Simulation summary

| crystal | space group | method | width of the hyperbolic frequency range [eV] | average interband ε₂ between 800 and 2500 nm |
|---|---|---|---|---|
| Pd6PtGa | P4/mmm | DFT-r2SCAN | 0.00 | 55 |
| ScZrTiAl | P4/nmm | DFT-r2SCAN | 0.00 | 47 |
| BaRuSnP | P4/nmm | r²SCAN+rVV10 | 0.28 | 14 |
| SrRh2H7 | Cmmm | DFT-r2SCAN | 1.76 | 6.1 |